Calculated properties

CH₃-functionalized silicon (111) with a single Si-CH₃ bond at each outermost atom, etch step (*Si)3Si(CH3) + HF(g) → (*Si)2SiF(CH3) + *SiH (HF breaking the Si-Si back bond), simulation box with 1.15 nm² in-plane area / HSE06-D3(BJ)//r2SCAN+rVV10 with a ωB97M-V cluster correction (remark: not checked against measurements) / ΔE_ads prior to reaction (< 0 when bound) -0.12 eV / energy change on forming the product from the separated reactants 0.08 eV